Simulation summary

At the rev-vdW-DF2 level, solid Zn(C18H24N3)2 (C18H24N3 has SMILES CC(C)(C)c1cccc([N-]c2cccc(C(C)(C)C)n2)n1) (crystal of discrete molecules, P21, 4 f.u. per primitive cell) shows an average Zn–N bond length of 2.041 angstrom, a shortest intermolecular H···H distance of 2.05 angstrom, a nearest C–H distance between neighboring molecules of 2.65 angstrom and a nearest N–H distance between neighboring molecules of 2.61 angstrom.